MFM capacitor at 0 V (ferroelectric: Pca21 Hf0.5Zr0.5O2 (111), both electrodes: Ir (111)), 6 cation planes thick, ordered alloy, fcc Ir strained to fit the film, abrupt single-domain model, polarization counted from cubic fluorite, with 1/2 H added for each outermost cation at its top interface, polarized away from the top interface | LDA on r²SCAN+rVV10 geometries (remark: not checked against measurements) | change in electron barrier height at the top interface relative to the stoichiometric interface 0.03 eV
shorted Hf0.5Zr0.5O2-based FeCAP (Pca21 phase, (001) orientation) with CoSi2(001) electrodes terminated by silicon, 8 cation planes thick, ordered alloy, fluorite-type CoSi2 strained to fit the film, abrupt single-domain model, polarization counted from cubic fluorite, with 1 O added for each outermost cation at its top interface, polarized toward the top interface | TASK on r²SCAN+rVV10 geometries (remark: not checked against measurements; the electrode is strained by up to 5.1%; an electrode reconstructed) | change in electron barrier height at the top interface relative to the stoichiometric interface -0.41 eV
TiN/Al0.67Sc0.33N/TiN stack in short circuit ((0001)-oriented wurtzite film, Ti-terminated (111) electrodes), 8 cation planes thick, ordered alloy with zigzag chains of the rarer cation, rock-salt TiN strained to fit the film, abrupt single-domain model, with Hf in place of all the outermost cations at its top interface, polarized toward the top interface | RPBE on r²SCAN+rVV10 geometries (remark: not checked against measurements; the electrode is strained by up to 5.6%) | change in electron barrier height at the top interface relative to the stoichiometric interface -0.83 eV
a shorted capacitor of tetragonal (P4mm) PbTiO3 (001) between SrO-ended SrRuO3(001) electrodes, 17 cation planes thick, ending in TiO2, cubic perovskite SrRuO3 strained to fit the film, abrupt single-domain model, with Nb in place of all the outermost cations at its top interface, polarized away from the top interface | TASK on r²SCAN+rVV10 geometries (remark: not checked against measurements; sensitive to the k-mesh; carriers spilled into the film in r2SCAN+rVV10, so barriers and fields reflect a pinned band edge, not the interface; electrons in the film probably pin an interface's barrier; sensitive to spin in the reference capacitor; a band edge is near the Fermi level in r2SCAN+rVV10, so carriers may spill into the film in the reference capacitor) | change in electron barrier height at the top interface relative to the stoichiometric interface -1.43 eV
zero-bias MIM junction of FE ZrO2(001) (Pca2_1) with W(110) on both sides, 8 cation planes thick, bcc W strained to fit the film, abrupt single-domain model, polarization counted from cubic fluorite, with 1 O added for each outermost cation at its top interface, polarized away from the top interface | r²SCAN+rVV10 (remark: not checked against measurements) | change in electron barrier height at the top interface relative to the stoichiometric interface 0.34 eV